Calculations on B substituting for C (site 1 of 2) in NaLa2C3O9F (P-6m2) (1 in 9) with DFT-PBEsol yield a cell spin magnetic moment of 0.914 μB and a maximum site-projected spin moment of 0.152 μB. Calculations on the (100) Mg2HgZnSe4 surface (I-42m) (5.9 Å film) with DFT-r2SCAN yield a VBM depth below vacuum of 6.01 eV. Calculations on a (100) film of Ag8Cu (about 9 Å thick ({731} on the underlying cubic axes), with Au for the outermost Ag) with BEEF-vdW (remark: doubtful) yield an average DOS within approximately ±0.2 eV of the Fermi level of 0.262 states/eV per atom. Calculations on Ba2GaSn6 (Fm-3m) with DFT-r2SCAN yield an atomic volume of 31.1 Å^3/atom. With rev-vdW-DF2, we obtain for a Pb atom occupying a Ge lattice site (Pb(Ge)) (5-fold site) in GeTe (P4/m) (1 in 16) a calculated energy gap between occupied and unoccupied states of 0.000 eV. Calculations on Hf2Zr4Nb2CN7 (C2/m) (close pair) with DFT-PBEsol yield an average DOS within approximately ±0.4 eV of the Fermi level of 0.359 states/eV per atom. Calculations on the (100) Fe8Si surface (I4/mmm) (10.9 Å film) with rMS-RPBEl yield an average DOS within approximately ±0.2 eV of the Fermi level of 0.968 states/eV per atom, a near-E_F spin polarization of 0.34 % and a maximum site-projected spin moment of 2.933 μB. Calculations on a Co atom occupying a Mn lattice site (Co(Mn)) in MnRh2Ga (Fm-3m) (1 in 8) with DFT-PBEsol yield a substitution energy E_sub of 0.86 eV. With DFT-HSE06, we obtain for FeCoNi4 (Pm) an average DOS within approximately ±0.4 eV of the Fermi level of 0.278 states/eV per atom, a near-E_F spin polarization of -27.59 % and a maximum site-projected spin moment of 3.337 μB. With DFT-PBEsol, we obtain for the (100) orthorhombic CaFeO3 surface (5.3 Å film) a VBM depth below vacuum of 5.64 eV. With r2SCAN+rVV10, we obtain for a sheet of TaSnPtS6 (Cm) (2 layers) an average DOS within approximately ±0.2 eV of the Fermi level of 0.398 states/eV per atom. Calculations on the (100) Ir4Pt5 surface (I4/mmm) (4.1 Å film) with DFT-r2SCAN yield an average DOS within approximately ±0.2 eV of the Fermi level of 1.602 states/eV per atom. With DFT-HSE06, we obtain for the (010) RbGaP surface (C2/m) (7.9 Å film) a mean nearest-neighbour distance of 2.648 Å, a slab thickness between the outermost nuclei of 7.120 Å and a minimum distance between any two atoms of 2.285 Å. With DFT-PBEsol, we obtain for the (100) Li2SrGeS4 surface (I-42m) (6.5 Å film) an EA of 3.74 eV. Calculations on Mg2NH (Fd-3m) with PET-MAD-S 1.6 (machine-learned potential) yield a Voigt-Reuss-Hill Poisson ratio ν_VRH of 0.241, a longitudinal acoustic velocity (polycrystalline average) of 7.984 km s⁻¹, a polycrystalline transverse sound velocity of 4.666 km s⁻¹ and a Debye characteristic temperature from elastic data of 693.4 K. With PBEsol+D3(BJ), we obtain for Cs2Rb2Cd4SbAs3 (I4mm) (remark: doubtful: it includes the strain energy of another functional's geometry) an E_f of -0.38 eV atom⁻¹. With DFT-HSE06, we obtain for the (010) Ge2Si2C surface (Cm) (7.2 Å film) a calculated bandgap of 0.64 eV. Calculations on the (10-10) surface of TiTaAl (P63/mmc) (11.8 Å film) with DFT (LDA) yield an average DOS within approximately ±0.2 eV of the Fermi level of 0.790 states/eV per atom. Calculations on the (11-20) LaLuO3 surface (P3m1) (7.5 Å film) with HSE06@PBE yield a calculated minimum direct band gap of 4.651 eV. Experiment gives bulk LaLuO3 (perovskite, Pnma) an optical gap of 5.6 eV. Calculations on the (100) TlF3 surface (Pnma) (8.8 Å film) with HLE17 yield a VBM depth below vacuum of 10.17 eV. With DFT-r2SCAN, we obtain for a Mo atom occupying a Nb lattice site (Mo(Nb)) in LiSc2NbO6 (R3) (1 in 4) a cell spin magnetic moment of 1 μB. With DFT-PBEsol, we obtain for a Fe atom occupying a Ni lattice site (Fe(Ni)) (11-fold site) in Ni2Sn (P6_3/mmc) (1 in 24) a substitution energy E_sub of 0.94 eV. With rVV10, we obtain for Ru3Ni2Cu (C2) an average DOS within approximately ±0.4 eV of the Fermi level of 1.260 states/eV per atom. Calculations on the (10-10) Sc3CoIn3Ge2 surface (P-62m) (18.2 Å film) with DFT-HSE06 yield a calculated bandgap of 0.00 eV. With DFT-r2SCAN, we obtain for the (11-20) GaAlAs2 surface (P-3m1) (9.4 Å film) (remark: doubtful: the cell's symmetry or starting geometry may have kept it from a lower structure) a surface energy of 0.51 J/m2. With DFT-PBEsol, we obtain for a neutral Ga-on-Sn antisite (site 2 of 2) in Pt12GaSn3 (P4/mmm) (32-atom cell) an average DOS within approximately ±0.4 eV of the Fermi level of 0.425 states/eV per atom. Calculations on the neutral Au self-interstitial (Au(i)) in BaAuIn3 (I4mm) (25-atom cell, from the pure elements) with BEEF-vdW (remark: doubtful: it includes the strain energy of another functional's geometry) yield a defect formation energy of 0.98 eV. With DFT-r2SCAN, we obtain for the (001) ThTlTe2Br surface (P2_1/m) (9.1 Å film) a surface energy of 0.11 J/m2. With DFT (LDA), we obtain for Ba8Cu5AuZn2 (Fmm2) (remark: doubtful: it includes the strain energy of another functional's geometry) an E_f of -0.10 eV atom⁻¹. With r2SCAN+rVV10, we obtain for V substituting for Zr (site 2 of 2) in Lu4Zr3O12 (P-1) (1 in 6) (remark: doubtful: it includes the strain energy of another functional's geometry) a substitution energy E_sub of 3.94 eV. Calculations on a neutral Mo monovacancy (V(Mo)) in Ti3Mo2Ni (P4/mmm) (24-atom cell, from the pure elements) with r2SCAN-L (remark: doubtful: it includes the strain energy of another functional's geometry) yield a defect formation energy of 1.80 eV. With DFT-r2SCAN, we obtain for Zn3BiI3 (Pm) an atomic volume of 35.6 Å^3/atom.